Task: estimate the DFT (r2SCAN) result for a (010) film of Y3Si (about 14 Å thick, with Lu for the outermost Y).
Answer: density of states within about 0.2 eV of the Fermi level 1.054 states/eV per atom

Task: estimate the HISS result for a thin (11-20)-oriented layer of In4NP3 (t ≈ 10 Å, outermost P atoms replaced with As).
Answer: calculated band gap 1.55 eV

Q: What does hybrid DFT (HSE06) give for a (110) film of RhPt2Ni2Al5 (about 8 Å thick (on the ordered crystal's own axes), with Ir for the outermost Pt)?
A: The work function is 4.84 eV.

Task: estimate the optB88-vdW result for pyrochlore Ir2Y2O7.
Answer: density of states within about 0.4 eV of the Fermi level 0.436 states/eV per atom

Q: What does HSE06+D3(BJ) give for WSe6ICl6 (P-1) (remark: doubtful: the run may have ended in a false, metastable or unconverged electronic or spin state)?
A: The density of states within about 0.4 eV of the Fermi level is 0.292 states/eV per atom.

Task: estimate the DFT (PBEsol) result for BaAgF5 (P-1).
Answer: calculated widest gap near the Fermi level 4.213 eV and calculated gap between filled and empty levels 1.507 eV

Q: What does Stillinger-Weber (force field) give for Cd5HgS3Te2Se (Cm)?
A: The shear modulus (Hill average) is 27.76 GPa, the Young's modulus (Hill average) is 70.81 GPa, the highest zone-centre vibration of the computed cell is 359.0 cm⁻¹, the energy of mixing from Cd5HgS3Te3 and Cd5HgS3Se3 in the Cm structure is -4.947 meV/atom, the Poisson's ratio (Hill average) is 0.276 and the longitudinal speed of sound in a polycrystal is 3.905 km/s.

Task: estimate the G0W0+BSE result for Cs6TeSO8F2 (F-43m).
Answer: binding energy of the lowest direct exciton 1.828 eV and refractive index at 589 nm with excitons 1.534

Task: estimate the DFT (LDA) result for Mg_Cd× in orthorhombic SnCd2MgO4 (No. 38) (32-atom supercell, referenced to the pure elements) (remark: doubtful: it includes the strain energy of another functional's geometry).
Answer: formation energy -2.84 eV

Q: What does hybrid DFT (HSE06) give for the (001) surface of AgNO3 (P21212) (5.1 Å film)?
A: The surface energy is 0.14 J/m2.

Task: estimate the DFT (r2SCAN) result for monoclinic Sr2GeNAs (No. 11).
Answer: formation energy -0.90 eV/atom

Q: What does MACE-MPA-0 (machine-learned potential) give for a (100) slab of orthorhombic AgAu2 (No. 62) (8.7 Å slab)?
A: The surface energy is 0.87 J/m2.

Task: estimate the hybrid DFT (HSE06) result for a neutral S vacancy (site 2 of 2) in Y8As3PS4 (R-3m) (32-atom cell).
Answer: density of states within about 0.4 eV of the Fermi level 0.294 states/eV per atom

Task: estimate the PBEsol+D3(BJ) result for a two-dimensional (2D) nanosheet of monoclinic Sb2SSeI2 (No. 6) (3-layer stack).
Answer: electron effective mass 0.25 m_e

Q: What does HISS give for a neutral Zn-on-Ca antisite in SrCaZn2As3 (P-1) (28-atom cell)?
A: The calculated widest gap near the Fermi level is 1.095 eV and the calculated gap between filled and empty levels is 1.095 eV.

Task: estimate the HSEsol result for Ba_Mg× in tetragonal Ga3MgBa (No. 119) (25-atom supercell).
Answer: density of states within about 0.4 eV of the Fermi level 0.323 states/eV per atom